DFT results

Within GFN1-xTB (tight binding), Si-II is found to have a lowest optical phonon frequency at Γ (imaginary shown as negative) of 129.4 cm^-1. Ru3Ni [P-6m2] (+2% biaxial strain in the (0001) plane) was studied in PET-OMat-S (machine-learned potential), where its lowest optical phonon frequency at Γ (imaginary shown as negative) equals 129.6 cm^-1. Mg3 O4 Zn1 [C2/m] was studied in rigid-ion Morse (force field), where its lowest optical phonon frequency at Γ (imaginary shown as negative) equals 171.8 cm^-1. Within WC, α-LiAlO₂ [R-3m] ((0001)-plane biaxial strain: -0.5%) is found to have a lowest optical phonon frequency at Γ (imaginary shown as negative) of 276.1 cm^-1. antifluorite Mg2Sn [Fm-3m] was studied in PBE+D3(BJ), where its lowest optical phonon frequency at Γ (imaginary shown as negative) equals 198.0 cm^-1. Within PET-OMat-S (machine-learned potential), As3 Ga4 P1 [Amm2] is found to have a lowest optical phonon frequency at Γ (imaginary shown as negative) of 57.34 cm^-1. cubic Rb2SiF6 [Fm-3m] (+0.5% uniaxial strain along [001]) was studied in r²SCAN, where its lowest optical phonon frequency at Γ (imaginary shown as negative) equals 82.06 cm^-1, its mean high-frequency relative permittivity equals 1.884, its directionally averaged long-wavelength refractive index equals 1.373 and its linear birefringence (e-ray index minus o-ray index) equals 0.000. In the lab, unstrained Rb2SiF6 (Fm-3m) shows a refractive index of 1.3534 (at 589 nm). tiemannite (HgSe) ((001)-plane biaxial strain: -1.2%) was studied in PET-OMat-S (machine-learned potential), where its lowest optical phonon frequency at Γ (imaginary shown as negative) equals 114.9 cm^-1. Within PET-OMat-S (machine-learned potential), Fe3 Ru1 Si4 [R3] ((0001)-plane biaxial strain: -0.5%) is found to have a lowest optical phonon frequency at Γ (imaginary shown as negative) of 184.0 cm^-1. ε-Fe (+1.5% axial strain in the [11-20] direction) was studied in PET-OMAD-S (machine-learned potential), where its lowest optical phonon frequency at Γ (imaginary shown as negative) equals 248.1 cm^-1. Within MACE-MPA-0+D3(BJ) (machine-learned potential), Bi1 Cl2 Cu1 Te1 [Cmcm] is found to have a lowest optical phonon frequency at Γ (imaginary shown as negative) of -91.35 cm^-1. fluorite-type CoSi2 [Fm-3m] (+1.6% biaxial strain in the (110) plane, other dimensions held) was studied in GFN1-xTB (tight binding), where its lowest optical phonon frequency at Γ (imaginary shown as negative) equals 271.1 cm^-1. Within PBE+D3(BJ), Cl4 Hf1 I4 Zr1 [P2] is found to have a lowest optical phonon frequency at Γ (imaginary shown as negative) of 24.96 cm^-1 and a mean high-frequency relative permittivity of 4.281. As1 Ga1 [P6₃/mmc] was studied in PET-OMat-S (machine-learned potential), where its lowest optical phonon frequency at Γ (imaginary shown as negative) equals 80.79 cm^-1. GaAl2Sb3 [P3m1] (+2.4% uniaxial strain along [0001]) was studied in GGA-PBE, where its lowest optical phonon frequency at Γ (imaginary shown as negative) equals 44.65 cm^-1. rutile HfO₂ was studied in PET-OMat-S (machine-learned potential), where its lowest optical phonon frequency at Γ (imaginary shown as negative) equals 93.77 cm^-1. Rh2 S3 [R-3c] (under 6 GPa pressure) was studied in vdW-DF, where its lowest optical phonon frequency at Γ (imaginary shown as negative) equals 151.8 cm^-1. Within RPBE, Ge1 Mg1 N2 [P3m1] ((0001)-plane biaxial strain: +3%) is found to have a lowest optical phonon frequency at Γ (imaginary shown as negative) of 163.8 cm^-1. N1 Sr2 [R-3m] (+2.4% axial strain in the [0001] direction) was studied in GGA-PBEsol, where its lowest optical phonon frequency at Γ (imaginary shown as negative) equals 99.91 cm^-1. ZnSiN2 [R-3m] was studied in GGA-PBEsol, where its lowest optical phonon frequency at Γ (imaginary shown as negative) equals 96.19 cm^-1, its mean high-frequency relative permittivity equals 6.739, its directionally averaged long-wavelength refractive index equals 2.596 and its linear birefringence (e-ray index minus o-ray index) equals 0.160. Experiment gives ZnSiN2 (Pna21) a refractive index of 2.179 (film, at 676.4 nm, in the basal plane, TE min guided mode, assumed to be n_x). Within PET-OMat-S (machine-learned potential), Ag1 Au1 Te1 [Cmcm] (remark: doubtful: it relaxed to a cell whose proportions differ from the given one's by over 8%) is found to have a lowest optical phonon frequency at Γ (imaginary shown as negative) of 15.67 cm^-1. Within PET-OMat-S (machine-learned potential), half-Heusler HfPdSn [F-43m] is found to have a lowest optical phonon frequency at Γ (imaginary shown as negative) of 142.9 cm^-1. Within bond-order (force field), Cd2 Se1 Te1 [P-4m2] ((001)-plane biaxial strain: -0.8%) is found to have a lowest optical phonon frequency at Γ (imaginary shown as negative) of 79.39 cm^-1. Within Buckingham (force field), rutile (TiO₂) ((001)-plane biaxial strain: -1%) is found to have a lowest optical phonon frequency at Γ (imaginary shown as negative) of 126.1 cm^-1.